First-principles data

| formula | space group | system | method | Young's modulus E in the linear elastic regime [GPa] |
|---|---|---|---|---|
| Ir | Fm-3m, No. 225 | under [100] uniaxial tensile stress | r²SCAN | 492 |
| Al | Fm-3m | in tension along [110], other stresses relaxed | r²SCAN | 117 |
| TaN | P-6m2 | WC-type structure, in tension along [0001], other stresses relaxed | r²SCAN | 812 |
| CeO2 | Fm-3m | fluorite-type structure, in tension along [110], other stresses relaxed | r²SCAN | 173 |